First-principles data

When intermetallic Co3Pt2Fe3 (R-3m, No. 166) is calculated with HSE06, the ΔE_f is -0.36 eV per atom.
When intermetallic La4CuAg2In (R-3m, No. 166) is calculated with BEEF-vdW, the ΔE_f is -0.31 eV per atom.
We ran vdW-DF-cx on silver gallium telluride (Ag3GaTe4) (I-42m, No. 121) (remark: doubtful: it includes the strain energy of another functional's geometry) and found that its ΔE_f is 0.04 eV per atom.
We ran r²SCAN+D3(BJ) on AsSb (P63mc) and found that its ΔE_f is 0.22 eV per atom.
When mercury magnesium sulfide (Hg3MgS4) (Amm2, No. 38) is calculated with SOGGA11, the ΔE_f is -0.45 eV per atom.
We ran LDA on intermetallic NiCu6Al (P4/mmm, No. 123) (remark: doubtful: it includes the strain energy of another functional's geometry) and found that its ΔE_f is -0.10 eV per atom.
When tetragonal PtS is calculated with PET-OMat-S (machine-learned potential), the ΔE_f is -0.44 eV per atom. Experimentally, PtS (P42/mmc) has a formation enthalpy of -20.18 kcal/mol, or -0.4375 eV/atom (298 K).
When Zn2Al2N2SO (Pm, No. 6) is calculated with SevenNet-l3i5 (machine-learned potential), the ΔE_f is -1.09 eV per atom.
We ran BLYP on intermetallic Pd3Al (Pm-3m, No. 221) (remark: doubtful: it includes the strain energy of another functional's geometry) and found that its ΔE_f is -0.56 eV per atom.
We ran PET-OMat-S (machine-learned potential) on Hf2Cu2GeSiSb2 (P-4m2, No. 115) and found that its ΔE_f is -0.30 eV per atom.
We ran AM05 on platinum arsenide (PtAs) (P6_3/mmc, No. 194) and found that its ΔE_f is -0.26 eV per atom.
When magnesium aluminum phosphide (MgAl2P2) (P6_3/mmc, No. 194) is calculated with LDA, the ΔE_f is -0.47 eV per atom.